First-principles data

unterminated amorphous Al$_{2}$O$_{3}$, one impact of a neutral 50 eV Ar atom, at normal incidence, aim 0.1 Å from the highest Al, passing 0.10 Å from Al 0.5 Å beneath the top and 1.69 Å from O at the top, slab at T = 0 K | PBEsol on r²SCAN geometries (remark: not checked against measurements; one trajectory, not a mean; a learned potential made the glass; too near zero to tell its sign) | energy of the relaxed post-impact slab and all outgoing species at rest, relative to the initial slab plus the isolated projectile: 0.11 eV
Si(100)-(2×1), with one Br on each dimer atom, one impact of a neutral 50 eV Ar atom, incident along the normal, on a line that passes 0.93 Å from Br 2.1 Å above the top and 0.70 Å from Si at the top, slab at 0 K | r²SCAN+rVV10 on r²SCAN geometries (remark: not checked against measurements; one trajectory, not a mean) | energy of the relaxed post-impact slab and all outgoing species at rest, relative to the initial slab plus the isolated projectile: 6.41 eV
α-cristobalite SiO2(101) with 4.9 single silanols per nm², after adding 2.5 HCl per nm², one impact of a neutral 25 eV Ar atom, incident along the normal, on a line that passes 1.64 Å from O 0.3 Å below the top and 1.97 Å from H at the top, slab at 0 K | PBEsol on r²SCAN geometries (remark: not checked against measurements; a longer run might end differently; one trajectory, not a mean) | energy of the relaxed post-impact slab and all outgoing species at rest, relative to the initial slab plus the isolated projectile: 1.43 eV
Si$_{0.5}$Ge$_{0.5}$(100)-p(2×2) (clean, buckled dimers), one impact of a neutral 50 eV Ar atom, incident at 55° from the normal, on a line that passes 0.66 Å from Si 3.0 Å below the top and 1.91 Å from Si 1.8 Å below the top, slab at 0 K | PBEsol on r²SCAN geometries (remark: not checked against measurements; not converged with the k-mesh; one trajectory, not a mean) | energy of the relaxed post-impact slab and all outgoing species at rest, relative to the initial slab plus the isolated projectile: 7.28 eV
bare monoclinic HfO2(-111), one impact of a neutral 5 eV H atom, incident along the normal, on a line that passes 0.80 Å from O 1.2 Å below the top and 1.59 Å from Hf 1.2 Å below the top, slab at 0 K | RPBE on r²SCAN geometries (remark: not checked against measurements; one trajectory, not a mean; too near zero to tell its sign) | lasting energy change of the relaxed slab holding the H and whatever left it, at rest, relative to the untouched slab and the free projectile: 0.41 eV